DFT results

Compound	Space group	Theory	Result
VBeKTe3	P21/m	r2SCAN+rVV10	average spin moment per V atom including induced moments 2 μ_B
Al3FeTi2	P63/mmc	r²SCAN	average spin moment per Fe atom including induced moments 6.46 μ_B
RhFeLi3O5	P-1	r2SCAN+U	average spin moment per Fe atom including induced moments 5 μ_B; average spin moment per Rh atom including induced moments 1 μ_B
GdYO2	P63/mmc	r²SCAN	average spin moment per Gd atom including induced moments 7.23 μ_B
WScSr2O6	P21/c	r2SCAN+U	average spin moment per W atom including induced moments 1 μ_B
MnBa2Se3	Pnma	r²SCAN	average spin moment per Mn atom including induced moments 4.93 μ_B
ZrCoRbS3	P21/m	r²SCAN	average spin moment per Co atom including induced moments 1.8 μ_B
RuAg3O3F3	R3	r²SCAN	average spin moment per Ru atom including induced moments 1.98 μ_B
NbBa2F8	Cm	r²SCAN	average spin moment per Nb atom including induced moments 1 μ_B
Rb2FeF4	I4/mmm	r2SCAN+U	average spin moment per Fe atom including induced moments 4 μ_B
CrPSe4	P-1	r2SCAN+rVV10	average spin moment per Cr atom including induced moments 3 μ_B
Al2Ir2NiVTi2	P-4m2	r²SCAN	average spin moment per V atom including induced moments 2.58 μ_B; average spin moment per Ni atom including induced moments 1.06 μ_B
FeBe2Y2Si2O10	P21/c	r2SCAN+U	average spin moment per Fe atom including induced moments 4 μ_B
MnLiRb2Br6	P-3m1	r²SCAN	average spin moment per Mn atom including induced moments 3.99 μ_B
BaAg2OsBr8	P-1	r2SCAN+rVV10	average spin moment per Os atom including induced moments 2 μ_B
MnPO4	Pnma	r2SCAN+U	average spin moment per Mn atom including induced moments 4 μ_B